First-principles data

At the r²SCAN+rVV10 level, one Ne atom in amorphous organosilicate dielectric (SiCOH) averaging 0.33 methyl groups per silicon atom (simulated as Si30C10O55H30) (at one cell's bottleneck, in a ring of 13 Si and 13 O atoms, centred 1.55 Å from the nearest atom of the undisturbed glass, closest contact Ne to H 2.25 Å) (remark: the glass is a bond-switching model) shows a hop length d over the migration barrier of 5.1 Å, a maximum net displacement of a glass atom in the jump over the barrier of 0.2 Å, a migration energy Em for that individual jump from its shallower side, computed with coarser settings of 0.22 eV and an activation energy for that single hop out of the deeper well (coarser computational settings) of 0.29 eV.

At the r²SCAN+rVV10 level, one CO molecule in amorphous hydrogenated silicon carbonitride (a-SiCN:H) containing 39 at.% hydrogen (Si36N22C28H54 model) (at one cell's bottleneck, centred 1.87 Å from the nearest atom of the undisturbed glass, closest contact C to H 2.17 Å) (remark: the glass is a bond-switching model; for the intact gas, which may also react with the glass; the gas only turns or shifts at the saddle) shows a hop length d over the migration barrier of 0.5 Å, a maximum net displacement of a glass atom in the jump over the barrier of 1.8 Å, a migration energy Em for that individual jump from its shallower side, computed with coarser settings of 0.52 eV and an activation energy for that single hop out of the deeper well (coarser computational settings) of 0.56 eV.

At the r²SCAN+rVV10 level, one CO2 molecule in amorphous Si40C44H60 (SiC:H, [H] = 42 at.%) (at one cell's bottleneck, centred 1.55 Å from the nearest atom of the undisturbed glass, closest contact O to H 1.92 Å) (remark: the glass is a bond-switching model; for the intact gas, which may also react with the glass) shows a hop length d over the migration barrier of 2.5 Å, a maximum net displacement of a glass atom in the jump over the barrier of 0.6 Å, a migration energy Em for that individual jump from its shallower side, computed with coarser settings of 0.29 eV and an activation energy for that single hop out of the deeper well (coarser computational settings) of 1.69 eV.

According to r²SCAN+rVV10, one CO molecule in hydrogenated amorphous carbon (a-C:H) with 36% H (modelled as C96H54) (at one cell's bottleneck, centred 1.75 Å from the nearest atom of the undisturbed glass, closest contact O to H 1.78 Å) (remark: the glass is a bond-switching model; for the intact gas, which may also react with the glass) has a hop length d over the migration barrier of 3.3 Å, a maximum net displacement of a glass atom in the jump over the barrier of 0.7 Å, a migration energy Em for that individual jump from its shallower side, computed with coarser settings of 0.02 eV and an activation energy for that single hop out of the deeper well (coarser computational settings) of 1.80 eV.